Computed values

orthorhombic La₃Rh₂Au₂Ge₄ (Immm); DFT (r2SCAN); perceptual lightness L* 73; CIELAB a* (+ red, − green) 1; CIELAB b* 0.00; C*_ab 1
La2Pd3Zn2 (Cmcm); DFT (r2SCAN); perceptual lightness L* 75; CIELAB a* (+ red, − green) 4; CIELAB b* 2; C*_ab 4
tetragonal YTaPd₆ (P4/mmm); DFT (r2SCAN); perceptual lightness L* 83; CIELAB a* (+ red, − green) -3; CIELAB b* 3; C*_ab 4
tetragonal NiRhAs (P4/nmm); DFT (r2SCAN); perceptual lightness L* 77; CIELAB a* (+ red, − green) 4; CIELAB b* -2; C*_ab 4
trigonal Mg₆PdAu₂ (P3̄m1); DFT (r2SCAN); perceptual lightness L* 90; CIELAB a* (+ red, − green) -2; CIELAB b* 1; C*_ab 2
ScNi5Al4 (P4/mmm); DFT (r2SCAN); perceptual lightness L* 69; CIELAB a* (+ red, − green) 3; CIELAB b* -2; C*_ab 4
hexagonal La₃Mg₂Pt₃ (P6₃/mcm); DFT (r2SCAN); perceptual lightness L* 75; CIELAB a* (+ red, − green) 6; CIELAB b* 10; C*_ab 11
Hf3Pt12Au (P4/mmm); DFT (r2SCAN); perceptual lightness L* 82; CIELAB a* (+ red, − green) -1; CIELAB b* 2; C*_ab 2
Mg2AuZn (Cmcm); DFT (r2SCAN); perceptual lightness L* 92; CIELAB a* (+ red, − green) -1; CIELAB b* 0.00; C*_ab 1
tetragonal BiInSn₂Te₄ (I4̄m2); r2SCAN+rVV10; perceptual lightness L* 86; CIELAB a* (+ red, − green) 1; CIELAB b* -1; C*_ab 2
rhombohedral NiRh₂Sn₄ (R3̄m); DFT (r2SCAN); perceptual lightness L* 76; CIELAB a* (+ red, − green) 0.00; CIELAB b* -1; C*_ab 1
tetragonal MgIn₅Sn₄ (P4/mmm); DFT (r2SCAN); perceptual lightness L* 94; CIELAB a* (+ red, − green) 1; CIELAB b* -1; C*_ab 2
tetragonal BaPtIn₃ (P4/nmm); DFT (r2SCAN); perceptual lightness L* 82; CIELAB a* (+ red, − green) -3; CIELAB b* 9; C*_ab 10
rhombohedral LaMnCo₂ (R3̄m); DFT (r2SCAN); perceptual lightness L* 80; CIELAB a* (+ red, − green) -1; CIELAB b* 8; C*_ab 8
hexagonal Ti₅GaSb₃ (P6₃/mcm); DFT (r2SCAN); perceptual lightness L* 75; CIELAB a* (+ red, − green) 0.00; CIELAB b* 4; C*_ab 4
orthorhombic Ta₂WAu (Cmmm); DFT (r2SCAN); perceptual lightness L* 81; CIELAB a* (+ red, − green) -1; CIELAB b* 5; C*_ab 5
orthorhombic La₂Zn₃Ga₅ (Ibam); DFT (r2SCAN); perceptual lightness L* 81; CIELAB a* (+ red, − green) 0.00; CIELAB b* 0.00; C*_ab 1
Ba2NiC2 (P-3m1); DFT (r2SCAN); perceptual lightness L* 66; CIELAB a* (+ red, − green) -2; CIELAB b* -2; C*_ab 3
tetragonal Sc₂HfGa (P4/mmm); DFT (r2SCAN); perceptual lightness L* 76; CIELAB a* (+ red, − green) 2; CIELAB b* 4; C*_ab 4
hexagonal SrRh₆P₄ (P6̄m2); DFT (r2SCAN); perceptual lightness L* 76; CIELAB a* (+ red, − green) 1; CIELAB b* -3; C*_ab 3
monoclinic Au₈ZnAl₂ (C2/m); DFT (r2SCAN); perceptual lightness L* 88; CIELAB a* (+ red, − green) 0.00; CIELAB b* 1; C*_ab 1
Ti3FeRu4 (P4/mmm); DFT (r2SCAN); perceptual lightness L* 81; CIELAB a* (+ red, − green) 0.00; CIELAB b* -1; C*_ab 1
monoclinic La₆As₃Se₂S (C2/m); r2SCAN+rVV10; perceptual lightness L* 57; CIELAB a* (+ red, − green) -10; CIELAB b* -5; C*_ab 11
tetragonal MgPd₅Ag₄ (P4/mmm); DFT (r2SCAN); perceptual lightness L* 82; CIELAB a* (+ red, − green) -1; CIELAB b* 6; C*_ab 6
Ag3IF3 (C2/m); DFT (r2SCAN); perceptual lightness L* 53; CIELAB a* (+ red, − green) 17; CIELAB b* 40; C*_ab 43
Hg3Tl4O2 (C2/m); r2SCAN+rVV10; perceptual lightness L* 74; CIELAB a* (+ red, − green) 1; CIELAB b* 0.00; C*_ab 1
tetragonal Ti₅TaOs₄ (P4/mmm); DFT (r2SCAN); perceptual lightness L* 79; CIELAB a* (+ red, − green) 0.00; CIELAB b* -4; C*_ab 4
rhombohedral Y₂NiIr₃ (R3̄m); DFT (r2SCAN); perceptual lightness L* 81; CIELAB a* (+ red, − green) 1; CIELAB b* 0.00; C*_ab 1
BaCaPdAl (R3m); r2SCAN+rVV10; perceptual lightness L* 84; CIELAB a* (+ red, − green) 1; CIELAB b* 8; C*_ab 8
tetragonal Y₄ZrSb₅ (I4/mmm); r2SCAN+rVV10; perceptual lightness L* 69; CIELAB a* (+ red, − green) 0.00; CIELAB b* -2; C*_ab 2
BaCa5Mg6 (Cmmm); DFT (r2SCAN); perceptual lightness L* 80; CIELAB a* (+ red, − green) -2; CIELAB b* -2; C*_ab 3
BaSrCuGe3 (Fmmm); DFT (r2SCAN); perceptual lightness L* 72; CIELAB a* (+ red, − green) -2; CIELAB b* 4; C*_ab 4